| crystal | symmetry | method | result |
|---|---|---|---|
| RbZnAs (rubidium zinc arsenide) | No. 187 | PBEsol | shear modulus (VRH average) 23.04 GPa; Hill Young's modulus E_H 56.47 GPa; single-crystal elastic constant C11 97.90 GPa; single-crystal elastic constant C12 30.74 GPa; single-crystal elastic constant C13 7.56 GPa |
| BaSr₂La₄O₉ (barium strontium lanthanum oxide) | No. 146 | MACE-MPA-0 (machine-learned potential) | shear modulus (VRH average) 22.00 GPa; Hill Young's modulus E_H 60.73 GPa; single-crystal elastic constant C11 140.4 GPa; single-crystal elastic constant C12 76.36 GPa; single-crystal elastic constant C13 45.40 GPa; single-crystal elastic constant C33 146.4 GPa |
| Ti₅MoCN₅ | No. 156 | SevenNet-0 (machine-learned potential) | shear modulus (VRH average) 111.8 GPa; Hill Young's modulus E_H 295.9 GPa; single-crystal elastic constant C11 427.7 GPa; single-crystal elastic constant C12 189.8 GPa; single-crystal elastic constant C13 224.3 GPa; single-crystal elastic constant C33 375.5 GPa |
| Zr₄PbGe (zirconium lead germanide) | No. 74 | PET-OMat-S (machine-learned potential) | shear modulus (VRH average) 28.93 GPa; Hill Young's modulus E_H 79.43 GPa; ν (Hill average) 0.373; polycrystalline longitudinal sound velocity 4.200 km/s; polycrystalline transverse sound velocity 1.893 km/s; Θ_D (elastic) 226.5 K |
| LiGeP | R3m | LDA | shear modulus (VRH average) 29.24 GPa; Hill Young's modulus E_H 72.32 GPa; single-crystal elastic constant C11 124.7 GPa; single-crystal elastic constant C12 23.10 GPa; single-crystal elastic constant C13 22.42 GPa |
| FrRbAg2Te2 | P-3m1 | PET-MAD-S 1.6+D3(BJ) (machine-learned potential) | shear modulus (VRH average) 14.52 GPa; Hill Young's modulus E_H 36.40 GPa; single-crystal elastic constant C11 61.97 GPa; single-crystal elastic constant C12 30.54 GPa; single-crystal elastic constant C13 5.49 GPa; single-crystal elastic constant C33 34.49 GPa |
| CsZnAs (cesium zinc arsenide) | No. 129 | PBEsol | shear modulus (VRH average) 14.54 GPa; Hill Young's modulus E_H 34.27 GPa; single-crystal elastic constant C11 55.31 GPa; single-crystal elastic constant C12 9.65 GPa; single-crystal elastic constant C13 9.45 GPa; single-crystal elastic constant C33 16.75 GPa |
| RaS₂ (radium sulfide) | No. 15 | PBEsol | shear modulus (VRH average) 10.84 GPa; Hill Young's modulus E_H 29.56 GPa; ν (Hill average) 0.364; polycrystalline longitudinal sound velocity 3.100 km/s; polycrystalline transverse sound velocity 1.434 km/s |
| KNaZn2Sb2 | P-3m1 | PET-OMAD-S+D3(BJ) (machine-learned potential) | shear modulus (VRH average) 23.52 GPa; Hill Young's modulus E_H 56.74 GPa; single-crystal elastic constant C11 109.6 GPa; single-crystal elastic constant C12 30.62 GPa; single-crystal elastic constant C13 13.17 GPa; single-crystal elastic constant C33 27.11 GPa |
| BaSrHf3Se8 | Cm | MACE-MPA-0 (machine-learned potential) | shear modulus (VRH average) 13.45 GPa; Hill Young's modulus E_H 36.27 GPa; ν (Hill average) 0.348; polycrystalline longitudinal sound velocity 3.148 km/s; polycrystalline transverse sound velocity 1.518 km/s; Θ_D (elastic) 162.7 K |
| strontium fluorotitanate | No. 225 | PET-MAD-S 1.6 (machine-learned potential) | shear modulus (VRH average) 16.95 GPa; Hill Young's modulus E_H 46.25 GPa; single-crystal elastic constant C11 143.1 GPa; single-crystal elastic constant C12 13.56 GPa; single-crystal elastic constant C44 3.62 GPa; ν (Hill average) 0.364 |
| Ba₃Bi₂ intermetallic | No. 148 | PET-OMat-S (machine-learned potential) | shear modulus (VRH average) 12.43 GPa; Hill Young's modulus E_H 31.39 GPa; single-crystal elastic constant C11 42.64 GPa; single-crystal elastic constant C12 18.54 GPa; single-crystal elastic constant C13 11.69 GPa; single-crystal elastic constant C33 32.86 GPa |